Compound, Case, Theory, Bader effective charge of an individual Zr atom at a distance of 2.0 Å from the defect center [e], Bader effective charge of an individual Zr atom at a distance of 2.3 Å from the defect center [e], Bader effective charge of an individual O atom at a distance of 2.3 Å from the defect center [e], Bader effective charge of an individual O atom at a distance of 2.5 Å from the defect center [e], Bader effective charge of an individual Zr atom at a distance of 2.7 Å from the defect center [e], Bader effective charge of an individual Zr atom at a distance of 3.3 Å from the defect center [e]
m-ZrO2, "F_O–Cl_O center, charge +2, on the O site with 3 Zr at 2.05 to 2.16 Å", r2SCAN, 2.60, 2.68, -1.35, -1.30, 2.67, 2.60